Task: estimate the r2SCAN+rVV10 result for oxygen vacancy near the a-HfO2/a-InGaZnO4 interface (1.1 Å into the amorphous HfO2 from interface 1, total charge 0, reaction: the O vacancy + H2 → 2 H on its cations) (remark: one path at one site in one model; may include a change elsewhere in the stack; not checked against measurements).
Answer: E_FS relative to neutral site + H2(g) -1.69 eV